At the r2SCAN+D3(BJ)-ATM level, F6 Na2 Zr1 [P-62m, hexagonal] shows a formation energy per atom of -3.65 eV per atom.

According to HSE06, ordered YAgSe1.5S0.5 [Cm, monoclinic] has a formation energy per atom of -1.46 eV per atom.

At the r2SCAN+rVV10 level, Ga2 Mg1 N4 Pb1 [I-42m, tetragonal] shows a formation energy per atom of -0.35 eV per atom.

According to PET-OMat-S (machine-learned potential), Cs1 S2 Sn1 Te1 [P1, triclinic] has a formation energy per atom of -0.62 eV per atom.

At the r2SCAN+SOC level, YZrCu2Sn2 [P-6m2] shows a formation energy per atom of -0.54 eV per atom.

At the rSCAN level, Ca2Ag2SeTeF2 [P4mm] (remark: doubtful: it includes the strain energy of another functional's geometry) shows a formation energy per atom of -2.12 eV per atom.

According to HSE06, Al3 Cu1 [P-3m1, trigonal] (remark: doubtful: it includes the strain energy of another functional's geometry) has a formation energy per atom of -0.03 eV per atom.

According to PET-MAD-S 1.6 (machine-learned potential), Ca1 F8 Hg3 [Pm-3m, cubic] has a formation energy per atom of -2.29 eV per atom.